Relaxed structures from a DFT study of the gas-phase ligand exchange TaI5 + GeH4 → TaHI4 + GeH3I

They can include metastable forms and fragments. Learned potentials proposed many of the starting structures.

The products' complex (1 Ge, 4 H, 5 I and 1 Ta atoms, singlet), relaxed in ωB97X-D3(BJ):
11
pbc="F F F"
Ta 1.585 -0.528 -0.423
I 3.798 -1.304 0.692
I 2.042 -0.614 -3.03
I 2.011 2.04 0.057
I -0.996 0.372 -1.582
I 0.36 -2.847 -0.062
Ge -2.149 0.713 0.626
H -2.15 -0.653 1.305
H -1.328 1.77 1.36
H 0.388 -0.149 0.768
H -3.561 1.2 0.287
